RbKSnO3 (C2/c) by DFT (r2SCAN) -> formation energy per atom -1.8 eV atom⁻¹
monoclinic MgRh₆Zn (No. 12) by DFT (r2SCAN) -> formation energy per atom -0.2 eV atom⁻¹
triclinic NaGdBr₄ (No. 2) by r2SCAN+rVV10 -> formation energy per atom -2.0 eV atom⁻¹
rhombohedral Y₂PdAl₆Si₄ (No. 166) by DFT (r2SCAN) -> formation energy per atom -0.5 eV atom⁻¹
cubic Cu₆CrO₈ (No. 225) by r2SCAN+U -> formation energy per atom -0.9 eV atom⁻¹
monoclinic Pu₂Cl₅ (No. 15) by r2SCAN+U -> formation energy per atom -2.5 eV atom⁻¹
KCaIrH6 (F-43m) by DFT (r2SCAN) -> formation energy per atom -0.6 eV atom⁻¹
orthorhombic Li₅CeTe₄ (No. 71) by r2SCAN+rVV10 -> formation energy per atom -1.3 eV atom⁻¹
orthorhombic YAu (No. 63) by DFT (r2SCAN) -> formation energy per atom -1.0 eV atom⁻¹
trigonal BaMnPuO₆ (No. 163) by DFT (r2SCAN) -> formation energy per atom -2.6 eV atom⁻¹
orthorhombic La₂Ni₇P₄ (No. 31) by DFT (r2SCAN) -> formation energy per atom -0.9 eV atom⁻¹
PtAg4Au3 (C2/m) by DFT (r2SCAN) -> formation energy per atom -0.1 eV atom⁻¹
hexagonal Hf₄AuZnN₂ (No. 187) by DFT (r2SCAN) -> formation energy per atom -1.1 eV atom⁻¹
monoclinic K₂TmSbTe₄ (No. 10) by r2SCAN+rVV10 -> formation energy per atom -1.1 eV atom⁻¹
orthorhombic SrZnIn (No. 62) by DFT (r2SCAN) -> formation energy per atom -0.5 eV atom⁻¹
cubic Ra₂SrRhO₆ (No. 225) by DFT (r2SCAN) -> formation energy per atom -2.1 eV atom⁻¹
orthorhombic V₆WRh (No. 65) by DFT (r2SCAN) -> formation energy per atom -0.2 eV atom⁻¹
Hf2Nb3Ru (P63/mmc) by DFT (r2SCAN) -> formation energy per atom -0.2 eV atom⁻¹
monoclinic Ac₄N₂Te₂Se (No. 12) by r2SCAN+rVV10 -> formation energy per atom -1.9 eV atom⁻¹
orthorhombic Fe₆AlB₂ (No. 71) by DFT (r2SCAN) -> formation energy per atom -0.1 eV atom⁻¹
tetragonal La₂CoCuC (No. 123) by DFT (r2SCAN) -> formation energy per atom -0.2 eV atom⁻¹
monoclinic RaSrLuBiO₆ (No. 7) by DFT (r2SCAN) -> formation energy per atom -2.6 eV atom⁻¹
orthorhombic In₂VO₅ (No. 63) by r2SCAN+U -> formation energy per atom -2.0 eV atom⁻¹
orthorhombic Sc₃Ta₃Ru₁₀B₄ (No. 38) by DFT (r2SCAN) -> formation energy per atom -0.6 eV atom⁻¹